| Compound | Symmetry | System | Theory | Remark | Result |
|---|---|---|---|---|---|
| monoclinic In<sub>7</sub>As<sub>2</sub>Sb<sub>5</sub> | No. 12 | As-site Sn (Sn<sub>As</sub>), 1/6 substitution | r²SCAN | - | unit-cell edge length a 7.244 Å; unit cell dimension b 4.209 Å; c-axis lattice parameter 24.86 Å; ⟨d<sub>NN</sub>⟩ (dopant site, 6-fold coordination) 3.037 Å; relative change in volume per atom 1.018 % |
| YScAu<sub>2</sub>Ga<sub>2</sub> | - | (11-20) slab, t ≈ 9 Å, outermost Au atoms replaced with Ag | HSE | - | calculated energy gap 0.00 eV |
| monoclinic ordered Cd<sub>0.75</sub>Hg<sub>0.25</sub>S | No. 6 | - | MACE-MPA-0+D3(BJ) (machine-learned potential) | - | E<sub>f</sub> -0.56 eV atom⁻¹ |
| rhombohedral In<sub>5</sub>N<sub>4</sub>P (11-20) surface | No. 160 | 5.4 Å thick film | HSE12 | doubtful: it includes the strain energy of another functional's geometry | γ<sub>surf</sub> 1.08 J/m2 |
| MgScZnIn | F-43m | Ag substituting for Mg, 1 in 8 | r2SCAN+SOC | - | substitution energy 0.18 eV |
| tetragonal Mg<sub>5</sub>Ta<sub>4</sub> | No. 139 | - | r²SCAN | - | volume per atom 19.7 Å3/atom |
| tetragonal Hf<sub>3</sub>Te<sub>2</sub> | No. 139 | Hf-site Na (Na<sub>Hf</sub>) (13-fold site), 1/15 substitution | HSE06+D3(BJ) | - | density of states within about 0.4 eV of the Fermi energy 0.357 states/eV per atom |
| rhombohedral ordered Cd<sub>0.6</sub>Zn<sub>0.4</sub>Se<sub>0.8</sub>Te<sub>0.2</sub> | No. 160 | neutral Zn vacancy defect (Vac<sub>Zn</sub>) (next to 3 Se and 1 Te), 40-atom supercell, elemental reference states | HSE | doubtful: it includes the strain energy of another functional's geometry | E<sub>f</sub> 3.37 eV |
| monoclinic Sn<sub>4</sub>GeSi<sub>9</sub> | No. 8 | - | HSE | - | density of states within about 0.4 eV of the Fermi energy 0.135 states/eV per atom |
| monoclinic SnTe<sub>2</sub> | No. 12 | Te-site Bi (Bi<sub>Te</sub>), 1/16 substitution | HSE03 | - | density of states within about 0.4 eV of the Fermi energy 0.540 states/eV per atom |
| tetragonal AgCd<sub>2</sub>AlS<sub>4</sub> (100) surface | No. 121 | 14.3 Å thick film | HSE | - | calculated E<sub>g</sub> (direct) 2.323 eV |
| monoclinic ordered Sn<sub>0.1875</sub>Ge<sub>0.0625</sub>Si<sub>0.75</sub> | No. 8 | neutral antisite Sn on the Si sublattice (Sn<sub>Si</sub>) (site 11 of 12), cell size N<sub>atoms</sub> = 32 | GGA-PBEsol | doubtful: it relaxed to a cell whose proportions differ from the given one's by over 8% | density of states within about 0.4 eV of the Fermi energy 0.147 states/eV per atom |